Calculated properties

DFT (r2SCAN) predicts that Rh6IrPd (P4/mmm, No. 123) has an imaginary part of the dielectric constant due to interband transitions at 0.5 eV of 264, an imaginary part of the dielectric constant due to interband transitions at 0.75 eV of 125, an imaginary part of the dielectric constant due to interband transitions at 1 eV of 76, an imaginary part of the dielectric constant due to interband transitions at 1.25 eV of 56, an imaginary part of the dielectric constant due to interband transitions at 1.5 eV of 45 and an imaginary part of the dielectric constant due to interband transitions at 2 eV of 29.
DFT (r2SCAN) predicts that TiCuGa2 (P4/mmm, No. 123) has an imaginary part of the dielectric constant due to interband transitions at 3 eV of 13 and an imaginary part of the dielectric constant due to interband transitions at 5 eV of 14.